When ordered In0.25Ga0.75Sb0.5As0.5 in #160 is calculated with WC, the average DOS within approximately ±0.2 eV of the Fermi level is 0.036 states/eV per atom. We ran r2SCAN on Zr2Se in #194 and found that its average DOS within approximately ±0.2 eV of the Fermi level is 0.520 states/eV per atom, its ħω_p (directional average) is 1.867 eV, its ωp (basal plane) is 1.994 eV, its c-axis unscreened plasma energy is 1.584 eV, its (ρλ)_avg over directions is 36.39 10⁻¹⁶ Ω m² and its basal-plane resistivity scaling figure of merit (ρ0λ) is 33.67 10⁻¹⁶ Ω m².